Simulation summary

Formula & System & Method & Remark & Result \\
\hline
bare ruthenium(0001) & (2,4-dimethylpentadienyl)(ethylcyclopentadienyl)ruthenium adsorbed on a full inhibitor layer of acetylacetone (enol) (bound by Hacac → C5H7O2* + ½ H2; 2.5 per nm²), less one molecule per cell,, in-plane cell area 1.57 nm², pressure of the gas 10 Pa & transition-state theory on r²SCAN+rVV10 & not checked against measurements; with estimated vibrations & log10 θeq of the intact molecule at 250 °C, neglecting reactions -5.4 \\
amorphous SiO₂ with a methylated surface, used as a model of SiOCH, having 2.8 Si-CH₃ and 1.4 OH per square nanometer & GeH4 adsorbed, in-plane cell area 1.45 nm², pressure of the gas 10 Pa & transition-state theory on ωB97M-V//r²SCAN+rVV10 & not checked against measurements; one patch of a glass that a learned potential made; the slab may have a lower form & log10 θeq of the intact molecule at 250 °C, neglecting reactions -7.3 \\
a-Si₃N₄ with an areal density of 4.3 per nm² for NH₂ and 4.3 per nm² for NH & Mo(CO)6 adsorbed, in-plane cell area 1.16 nm², pressure of the gas 10 Pa & transition-state theory on rev-vdW-DF2//r²SCAN+rVV10 & not checked against measurements; one patch of a glass that a learned potential made; the slab has a lower form & log10 θeq of the intact molecule at 250 °C, neglecting reactions -9.8 \\
clean (100) surface of TiN & W(CO)6 adsorbed on a full inhibitor layer of butanethiol (bound by BuSH → C4H9S* + ½ H2; 5.6 per nm²), less one molecule per cell,, in-plane cell area 1.78 nm², pressure of the gas 10 Pa & transition-state theory on optB88-vdW//r²SCAN+rVV10 & not checked against measurements; a structure isn't fully relaxed; the reference layer relaxed to a lower form; with estimated vibrations & log10 θeq of the intact molecule at 250 °C, neglecting reactions -7.5 \\
bare Cu(111) & (cyclopentadienyl)tris(dimethylamido)hafnium adsorbed on a full inhibitor layer of 1-octanethiol (bound by OctSH → C8H17S* + ½ H2; 6.1 per nm²), 1.48 nm² cell, gas at 10 Pa & transition-state theory on optB88-vdW//r²SCAN+rVV10 & not checked against measurements; with estimated vibrations & log10 θeq of the intact molecule at 250 °C, neglecting reactions -9.2 \\
a-MoO₃ with 4.1 OH/nm² (Mo native oxide model) & MoCl5 adsorbed on a full inhibitor layer of aniline (bound by aniline + OH* → C6H6N* + H2O; 2.7 per nm²), in-plane cell area 1.46 nm², pressure of the gas 10 Pa & transition-state theory on optB88-vdW//r²SCAN+rVV10 & not checked against measurements; one patch of a glass that a learned potential made; with estimated vibrations & log10 θeq of the intact molecule at 400 °C, neglecting reactions -4.4 \\
bare tungsten(110) & MoCl5 adsorbed on a full inhibitor layer of methanethiol (bound by MeSH → CH3S* + ½ H2; 8.1 per nm²), in-plane cell area 1.48 nm², pressure of the gas 10 Pa & transition-state theory on rev-vdW-DF2//r²SCAN+rVV10 & not checked against measurements; each molecule is taken to wait as the bound ion; the adsorbed precursor is ionized, so this holds only at about one per cell; with estimated vibrations & log10 θeq of the intact molecule at 400 °C, neglecting reactions -0.3 \\
bare molybdenum(110) & bis(ethylcyclopentadienyl)ruthenium adsorbed on a full inhibitor layer of acetylacetone (enol) (bound by Hacac → C5H7O2* + ½ H2; 3.3 per nm²), less one molecule per cell,, in-plane cell area 1.54 nm², pressure of the gas 10 Pa & transition-state theory on optB88-vdW//r²SCAN+rVV10 & not checked against measurements; with estimated vibrations & log10 θeq of the intact molecule at 250 °C, neglecting reactions -5.7 \\
OH-terminated amorphous Al₂O₃ (7.2 OH nm⁻²) & tetrakis(dimethylamido)hafnium adsorbed on a full inhibitor layer of acetic acid (bound by AcOH + OH* → C2H3O2* + H2O; 5.4 per nm²), less one molecule per cell,, in-plane cell area 1.11 nm², pressure of the gas 10 Pa & transition-state theory on HSE06-D3(BJ)//r²SCAN+rVV10 & not checked against measurements; one patch of a glass that a learned potential made; the reference layer relaxed to a lower form; the slab has a lower form; with estimated vibrations & log10 θeq of the intact molecule at 250 °C, neglecting reactions -10.0 \\
bare TiSi₂(001) in the C54 phase & MoCl5 adsorbed on a full inhibitor layer of trimethoxy(propyl)silane (bound by Si(nPr)(OMe)3 → SiC5H13O2* + CH3O*; 1.3 per nm²), less one molecule per cell,, in-plane cell area 1.57 nm², pressure of the gas 10 Pa & transition-state theory on rev-vdW-DF2//r²SCAN+rVV10 & not checked against measurements; the slab has a lower form; with estimated vibrations & log10 θeq of the intact molecule at 400 °C, neglecting reactions 0.0 \\
amorphous HfO2 with 6.7 OH per nm² & MoCl5 adsorbed on a full inhibitor layer of (dimethylamino)trimethylsilane (bound by SiMe3(NMe2) + H* → SiC3H9* + C2H7N; 2.5 per nm²), less one molecule per cell,, 1.19 nm² cell, gas at 10 Pa & transition-state theory on rev-vdW-DF2//r²SCAN+rVV10 & not checked against measurements; one patch of a glass that a learned potential made; with estimated vibrations & log10 θeq of the intact molecule at 400 °C, neglecting reactions -1.8 \\